Calculated properties

amorphous In-Ga mixed oxide with a molar In-to-Ga ratio of 1:5, Ga atom (bonded to 6 O at 1.95 to 2.08 Å), defect-free, melt-quenched sample 7 | r2SCAN (remark: such values missed their lab check; a learned potential made the glass) | C_Q(⁷¹Ga): 14.8 MHz | electric-field-gradient (EFG) asymmetry η: 0.40
amorphous Ga-Zn oxide (Ga:Zn = 5:1), Ga atom (bonded to 4 O; to 5 O without the defect; 2.97 Å from the defect) at interstitial H (charge -1; as a hydroxyl; nearest metals Ga at 2.4 Å, Zn at 2.5 Å, Zn at 2.5 Å, Ga at 2.6 Å and Ga at 2.7 Å) | r2SCAN (remark: such values missed their lab check; a learned potential made the glass; metals trap two of the electrons; includes a lasting rearrangement of the glass) | C_Q(⁷¹Ga): 29.2 MHz | electric-field-gradient (EFG) asymmetry η: 0.39
a-Ga2O3, Ga atom (bonded to 5 O; 2.94 Å from the defect) at an O vacancy holding two H (charge 0; as two H on metals; the missing O was bonded to 3 Ga; nearest metals Ga at 1.9 Å, Ga at 2.2 Å, Ga at 2.6 Å, Ga at 2.7 Å and Ga at 2.9 Å) | LAK on r2SCAN geometries (remark: such values missed their lab check; a learned potential made the glass) | C_Q(⁷¹Ga): 16.4 MHz
a-InGaZnO4, Ga atom (bonded to 4 O; 3.64 Å from the defect) at an O vacancy holding two H (charge 0; as one H on metal and a hydroxyl; the missing O was bonded to 3 In; nearest metals In at 2.0 Å, In at 2.2 Å, In at 2.3 Å, Zn at 3.0 Å and In at 3.2 Å) | LAK on r2SCAN geometries (remark: such values missed their lab check; a learned potential made the glass; includes a lasting rearrangement of the glass) | C_Q(⁷¹Ga): 24.1 MHz
amorphous In-Ga mixed oxide with a molar In-to-Ga ratio of 2:1, Ga atom (bonded to 5 O; 3.87 Å from the defect) at two interstitial H from a split H2 (charge 0; as one H on metal and a hydroxyl; the metals nearest to either H are In at 1.7 Å, Ga at 2.5 Å, In at 2.7 Å, In at 2.8 Å and In at 3.0 Å) | LAK on r2SCAN geometries (remark: such values missed their lab check; a learned potential made the glass) | C_Q(⁷¹Ga): 7.8 MHz
amorphous Ga-Zn mixed oxide with a molar Ga-to-Zn ratio of 1:2, Ga atom (bonded to 4 O; to 5 O without the defect; 3.43 Å from the defect) at an O vacancy holding one H (charge -1; as H on metal; the missing O was bonded to 1 Ga and 2 Zn; nearest metals Zn at 1.3 Å, Zn at 2.0 Å, Ga at 2.7 Å, Ga at 3.2 Å and Ga at 3.4 Å) | LAK on r2SCAN geometries (remark: such values missed their lab check; a learned potential made the glass; metals trap two of the electrons, and in HSE06 such forms are almost never as stable as charge +1; the sign means little, as η is near 1) | C_Q(⁷¹Ga): 29.2 MHz
amorphous In-Ga mixed oxide with a molar In-to-Ga ratio of 1:2, Ga atom (bonded to 5 O; to 4 O without the defect; 3.68 Å from the defect) at interstitial H (charge -1; as H on metal; nearest metals Ga at 1.8 Å, In at 2.1 Å, In at 2.4 Å, In at 3.3 Å and Ga at 3.5 Å) | HSE06 on r2SCAN geometries (remark: such values missed their lab check; a learned potential made the glass; usually not the lowest form at this charge; includes a lasting rearrangement of the glass) | C_Q(⁷¹Ga): 23.2 MHz
amorphous Ga-Zn mixed oxide with a molar Ga-to-Zn ratio of 2:1, Ga atom (bonded to 4 O; 3.17 Å from the defect) at an O vacancy holding one H (charge +1; as H on metal; the missing O was bonded to 2 Ga and 1 Zn; nearest metals Ga at 1.7 Å, Zn at 3.0 Å, Ga at 3.0 Å, Ga at 3.2 Å and Ga at 3.5 Å) | r2SCAN (remark: such values missed their lab check; a learned potential made the glass; includes a lasting rearrangement of the glass) | C_Q(⁷¹Ga): 19.4 MHz | electric-field-gradient (EFG) asymmetry η: 0.79
amorphous In-Ga-Zn-O (In:Ga:Zn = 3:2:1), Ga atom (bonded to 5 O; 2.55 Å from the defect) at an O vacancy holding one H (charge +1; as H on metal; the missing O was bonded to 1 In, 1 Ga and 2 Zn; nearest metals In at 2.0 Å, Zn at 2.1 Å, Zn at 2.3 Å, Ga at 2.5 Å and In at 3.6 Å) | LAK on r2SCAN geometries (remark: such values missed their lab check; a learned potential made the glass; includes a lasting rearrangement of the glass) | C_Q(⁷¹Ga): -14.8 MHz
amorphous In-Ga-Zn-O (In:Ga:Zn = 1:3:2), Ga atom (bonded to 4 O; 2.96 Å from the defect) at an O vacancy with one H 3.6 Å away (charge -1; as H on metal; the missing O was bonded to 1 Ga and 3 Zn; the metals nearest to the vacant site are Zn at 1.2 Å, Ga at 1.6 Å, Zn at 2.4 Å, Ga at 3.0 Å and Ga at 3.5 Å) | r2SCAN (remark: such values missed their lab check; a learned potential made the glass; metals trap two of the electrons, and in HSE06 such forms are almost never as stable as charge +1) | C_Q(⁷¹Ga): 22.2 MHz | electric-field-gradient (EFG) asymmetry η: 0.81
amorphous In-Ga-Zn-O (In:Ga:Zn = 2:3:1), Ga atom (bonded to 4 O at 1.87 to 1.89 Å), defect-free, melt-quenched sample 3 | HSE06 on r2SCAN geometries (remark: such values missed their lab check; a learned potential made the glass) | C_Q(⁷¹Ga): 13.7 MHz
amorphous In-Ga-Zn-O (In:Ga:Zn = 1:4:1), Ga atom (bonded to 5 O; to 4 O without the defect; 2.41 Å from the defect) at interstitial H (charge -1; as a hydroxyl; nearest metals Ga at 2.4 Å, Ga at 2.4 Å, Ga at 2.5 Å, In at 2.6 Å and Ga at 2.8 Å) | LAK on r2SCAN geometries (remark: such values missed their lab check; a learned potential made the glass; metals trap two of the electrons, and in HSE06 such forms are almost never as stable as charge +1; includes a lasting rearrangement of the glass) | C_Q(⁷¹Ga): 17.3 MHz